Calculated properties

saddle point of the gas-phase HfCl$_4$ + Si(OCH$_3$)(OSiH$_3$)$_3$ → Hf(CH$_3$O)Cl$_3$ + SiCl(OSiH$_3$)$_3$ reaction, singlet path; second reactant: a molecular model of a methoxy group; surface modeled: silica by ωB97X-D3(BJ) (remark: another of the model's groups binds in the highest saddle, which may lie too low) => distance between the Hf and Cl atoms of the bond being broken 2.65 angstrom, Hf–Cl Mayer BO (bond being broken) 0.49, distance between the Si and O atoms of the bond being broken 1.76 angstrom, Si–O Mayer BO (bond being broken) 0.81, length of the forming Hf–O bond 2.17 angstrom, MBO(Hf···O) for the bond being formed 0.48
B substituting for Si at the coincidence interface of Si-terminated CoSi2(111) with β-Si3N4(0001), most stable site, one solute atom per 0.49 nm², matched at 4:1 surface cells, rotated by 0°, Si3N4 strained by -1.2% and -1.2% by r2SCAN (remark: an idealized interface, with no sites tried inside the Si3N4) => r$_{min}$(B–Co) measured from the solute 2.02 angstrom, r$_{min}$(B–Si) measured from the solute 2.16 angstrom, Bader charge on the B solute atom -0.54 e, B solute Voronoi volume 10.1 Å³
scandium trialuminide (space group Pm-3m), substrate-free layer, 1.02 nm thick, parallel to the (100) plane, 5 atomic layers, both faces Al-terminated, with 6 O atoms/nm² adsorbed in an ordered layer on the top face by r2SCAN => adsorption height of O relative to the highest film atom 1.05 angstrom, closest contact distance from adsorbed oxygen to any aluminum atom 1.76 angstrom
LaRuGe3 (space group I4mm), r2SCAN structure by HSE06 + Boltzmann transport with a constant mean free path (remark: not checked against measurements) => transverse ordinary magnetoresistance Δρ/ρ$_0$ (three-axis mean, B × mean free path = 100 T·nm) 0.48 %, transverse ordinary magnetoresistance Δρ/ρ$_0$ (three-axis mean, B × mean free path = 1000 T·nm) 24 %, longitudinal orbital magnetoresistance Δρ/ρ at Bℓ = 100 T nm, averaged over three axes 0.16 %, longitudinal orbital magnetoresistance Δρ/ρ at Bℓ = 1000 T nm, averaged over three axes 6.9 %